Simulation summary

type-I clathrate Ge19I4Sb4
functional: r²SCAN0, of the electrons alone, at long wavelengths
Δn: 0.000
RI: 3.795

GeInSe [R-3m, no. 166]
functional: DD-RSH-CAM with spin-orbit coupling
theoretical DD-RSH-CAM Eg(min. direct) − Eg(fundamental): 0.00 eV